compound  symmetry  system  method  remark  result
initially bare Si(111), with adatoms and rest atoms (2×2), after adsorbing 5.2 F per nm²  -  removal of one surface atom as SiF4(g), 1.53 nm² cell  RPBE//r2SCAN+rVV10  not checked against measurements; a rebuilt layer, which a real surface needn't reach; an upper bound  removal energy (at the easiest site found, with any ligands taken from the surface) 1.92 eV
Nb4N3  #139  dissolved Os, chemical-potential range limited by precipitation of the pure elements or by vacancies forming spontaneously, without other compounds as competing phases  optB86b-vdW on r2SCAN geometries  the same calculation in r2SCAN missed its lab check  equilibrium activation energy of diffusion by Nb vacancies, from its most stable site (Nb-rich) 5.02 eV; equilibrium activation energy of diffusion by Nb vacancies, from its most stable site (N-rich) 3.01 eV
hydroxylated monoclinic ZrO2(-111), with 4.5 bridging OH per nm²  -  Cl atom (bonded to Zr of the surface) of intact adsorbed Si2Cl6, coverage 0.75 per nm²  r2SCAN ΔSCF on r2SCAN+rVV10 geometries  its lab check passed, but had no case like this; partly dissociated, with a bond stretched by over 18%; a bond of the surface opens  core-level Cl 2p3/2 binding energy (from the vacuum level of the adsorbate-free surface, calibrated to one measured line) 203.15 eV
wurtzite GaN  -  complex formed by Mn on the Ga site and an interstitial H atom, charge 0, spin 5/2, about C3v symmetry, nucleus: N with 4 Ga at 1.99 to 2.00 Å and 1 Mn at 2.46 Å, 2.46 Å from the atom with the most spin  DD-PBE0 on HSE06 geometries  -  isotropic ¹⁴N hyperfine coupling a 5.25 MHz; axial ¹⁴N hyperfine coupling b (A∥ = a + 2b) 0.49 MHz; quadrupole coupling eQVzz/h of ¹⁴N 0.35 MHz; net spin on the atom (in its Voronoi cell) 0.068 electrons
rupture of the B-O bond in the BSG cluster model BF2-OSi(OH)3 by 2HF (aq)  -  associative alternative to the most favorable pathway found, 1 M etchant as a preformed complex, 3 added explicit waters  LC-ωPBE-D3(BJ)/SMD//B3LYP-D4  this method missed its lab check; rough, as a constrained structure stands in for a saddle  Gibbs energy barrier at 25 °C (largest rise from the reactants or any minimum reached first) 87.3 kJ/mol
monoclinic Ga2O3  -  K on the Ga site, charge +1, spin 3/2, on the Ga site with 4 O at a mean 1.84 Å, about C1 symmetry, nucleus: O with 3 Ga at 1.86 to 1.99 Å, 5.31 Å from the atom with the most spin  hybrid DFT (HSE06)  a lower, rearranged state exists  principal ¹⁷O hyperfine value (smallest in size) 2.88 MHz; principal ¹⁷O hyperfine value (middle in size) 2.97 MHz; principal ¹⁷O hyperfine value (largest in size) -47.6 MHz; core-polarization part of the isotropic ¹⁷O hyperfine coupling 14.5 MHz
wz-AlN:Sr,Si with 4.17% Sr and 4.17% Si as percentages of all cation sites  -  unstressed, one Al44Sr2Si2N48 SQS, +P to −P along the lowest unconstrained path located, 48 f.u. switched  DFT (r2SCAN)  not checked against measurements  switching barrier 86.0 meV per formula unit
TiSi2  Fddd  randomly placed Ta atoms on Ti sites, 2.9 per 100 lattice sites, or 9% of the Ti sites  LDA on PBEsol geometries  -  density of states at the Fermi level 0.35 states/(eV atom)